With HSE06, we obtain for a sheet of InS (+1.2% uniaxial strain along a shortest lattice vector) an IP of 6.89 eV.
With LDA, we obtain for W$_{3}$VS$_{7}$Se (P3m1) ((0001) plane strained biaxially by -1.2%) a magnetic moment per atom of 0.00 μB per atom.
Calculations on VN (P6$_{3}$/mmc) ((0001) plane strained biaxially by -1%) with PET-OMat-S (machine-learned potential) yield an E$_{strained}$ − E$_{unstrained}$ of 3.754 meV per atom and an avg. in-plane stress (+ = tension) of -7.163 GPa.
Calculations on a sheet of Ga2TeSe (+2% uniaxial strain in its plane, at right angles to a shortest lattice vector, other dimensions held) with r2SCAN (remark: doubtful) yield a conduction band minimum below the vacuum level of 4.21 eV.
Calculations on Li$_{6}$CTe (P$\bar{6}$m2) with LDA yield an electronic density of states near the Fermi level (within about 0.2 eV) of 0.109 states/eV per atom.
Calculations on CdMgSSe (P3m1) with revTPSS yield a calculated VBM–CBM gap of 1.88 eV.
Calculations on Si$_{2}$GeSn (R3m) with PBEsol yield a cell length a of 4.081 angstrom, a unit-cell parameter c of 20.03 angstrom, a mass per unit volume of 4.266 g/cm3 and an average nearest-neighbor distance of 2.452 angstrom.
Calculations on a two-dimensional crystal of ZrSnSe$_{4}$ (uniaxial strain ε$_{yy}$ = +4.8%, y in-plane and ⊥ shortest lattice vector) with LDA (remark: doubtful) yield a vacuum work function of 5.95 eV.